Compound  Symmetry  Theory  Elastic constant C13 [GPa]  Elastic constant C33 [GPa]  Elastic constant C44 [GPa]  Poisson's ratio (Hill average)  Longitudinal speed of sound in a polycrystal [km/s]  Transverse speed of sound in a polycrystal [km/s]
trigonal Al1 O3 Si1  No. 162  PBEsol  73.43  239.7  58.95  0.261  9.328  5.303